{"compound": "amorphous In-Zn oxide (In:Zn = 2:1)", "system": "O atom (of a hydroxyl; neighbours In at 2.19 Å (which has 7 O), In at 2.29 Å (4 O), In at 2.43 Å (5 O); H at 1.000 Å; 1.0 Å from the defect) at interstitial H (charge -1; as a hydroxyl; nearest metals In at 2.5 Å, Zn at 2.6 Å, In at 2.7 Å, In at 2.9 Å and In at 2.9 Å)", "method": "LAK ΔSCF on r2SCAN geometries", "remark": "a learned potential made the glass; it may ionize in a larger cell; metals trap two of the electrons, and in HSE06 such forms are almost never as stable as charge +1; includes a lasting rearrangement of the glass; without the cell's charged background, about 0.2 eV higher per unit of positive charge", "core-level O 1s binding-energy shift (relative to its element's mean in the defect-free film) [eV]": 0.65}
{"compound": "2nd TS for Si-Ge cleavage with OH⁻(aq) as the etching species and the SiF3-GeH3 cluster standing in for SiGe", "system": "3 further explicit waters, etchant at 1 mol/L, associative path; at this point: 2 H transfers", "method": "ωB97M-V/SMD//B3LYP-D4", "Si-Ge Wiberg bond order (bond to the leaving group)": 0.88, "intrinsic atomic orbital charge on the central Si [e]": 1.70, "intrinsic atomic orbital charge on the leaving Ge [e]": 0.12}
{"compound": "a-WO3 surface (4.1 OH nm⁻²) representing the native oxide of tungsten", "system": "inhibitor layer of aniline (bound by aniline + OH* → C6H6N* + H2O), 1.46 nm² surface unit cell, packing density 0.7 molecules/nm²", "method": "r2SCAN+rVV10", "remark": "one patch of a glass that a learned potential made; this layer may not form", "mean length of the N-W bonds to the surface [Å]": 1.95, "mean Bader charge of a molecule's largest adsorbed fragment [e]": -0.23, "change in the cell's dipole moment from the uninhibited surface (positive if its positive end points outward) [e Å]": 0.37}
{"compound": "Cu2O(100) with 5.6×10¹⁴ cm⁻² bridging OH (copper native oxide model)", "system": "reaction O-H* + HfCp2Me2 → O-Hf(C5H5)2Me* + CH4 (HfCp2Me2 = bis(cyclopentadienyl)dimethylhafnium), slab cell with a surface area of 1.43 nm²", "method": "optB88-vdW//r2SCAN+rVV10", "remark": "r2SCAN+rVV10 missed its lab check on barriers", "activation barrier (from the adsorbed state) [eV]": 0.49, "transition-state energy (relative to the separated reactants) [eV]": -0.50}